DFT results

TiNi3 (space group P63/mmc), (10-13) surface, no spin by r2SCAN => WF 4.49 eV
Nb3Sb2Te5 (space group I-43m), temperature: 600, bands: hse06, carriers: holes, doping: 19 by AMSET without the carriers' screening of phonons (r2SCAN's bands fitted to HSE06's, with spin-orbit coupling) => AMSET hole drift mobility at T = 600 K 54 cm2/V·s, second-best-axis μ_p at 600 K computed with AMSET 54 cm2/V·s, fraction of hole scattering due to polar phonons in the pure crystal at 600 K 87 %, intrinsic hole–polar-phonon scattering rate at 600 K 19.0 per ps, hole mobility at p = 10¹⁹ cm⁻³ and 600 K (AMSET) 42 cm2/V·s, AMSET-predicted p-type electrical conductivity at a carrier density of 10¹⁹ cm⁻³ and T = 600 K 67 S/cm
SrLa4Pb2GeBi (space group C2/m), (120) surface by r2SCAN => WF 3.22 eV
KBaHfNbO6 (space group F-43m) by DD-r2SCANH with spin-orbit coupling => DD-r²SCANH E_g(min. direct) − E_g(fundamental) 0.00 eV
Lu3S4 (space group Cmmm) by r2SCAN => formation energy per atom -2.28 eV/atom
Cd2OSe (space group I-42d), (102) surface by r2SCAN => ionization potential (IP) 5.81 eV
Lu4Sb3Se (201) surface (space group Cmmm) by r2SCAN => surface energy 0.55 J/m2
RhGa6 (space group Ccce) by PBEsol => calculated VBM–CBM gap 0.00 eV
Ta2Nb2V7Ge (space group R-3m) by r2SCAN => phonon-limited resistivity at room temperature along the most conductive direction (r2SCAN) 127.45 μΩ·cm
cubic pyrochlore Y2Ge2O7, temperature: 300, mass of: Y, mass: 45.0 by Boltzmann equation in r2SCAN, with Y's mass set to 45 => κ_l,avg (300 K, BTE, r2SCAN, mass of one element modified) 8.05 W/m·K, maximum directional κ_L at room temperature from the r2SCAN phonon Boltzmann transport equation with one element's mass modified 8.05 W/m·K, minimum over directions of the lattice thermal conductivity κ_l at room temperature from r2SCAN Boltzmann transport with mass substitution on one element 8.05 W/m·K, lattice thermal conductivity anisotropy κ_max/κ_min at room temperature with one element's mass changed (BTE, r2SCAN) 1.00, mean phonon thermal conductivity of the isotopically pure crystal at room temperature from the Boltzmann transport equation in r2SCAN, with the mass of one element altered 8.10 W/m·K, average phonon linewidth-to-frequency ratio at room temperature from the r2SCAN Boltzmann transport equation with the mass of one element modified 2.17 %
Ge3Te5S (space group Cc), (110) surface by r2SCAN => surface energy 0.11 J/m2
NaAg5Si3O9 (space group P212121) by HSE06 => calculated VBM–CBM gap 2.55 eV
Ni7Pt (111) surface (space group Fm-3m) by r2SCAN => surface energy 1.99 J/m2
Bi12SiO20 (space group I23), (110) surface by r2SCAN => ionization potential (IP) 5.56 eV
NaAgSbAs (space group Pna21) by HSE06 => formation energy per atom -0.20 eV/atom
TiNbTe3 (space group Cm) by r2SCAN+rVV10 => formation energy per atom -0.65 eV/atom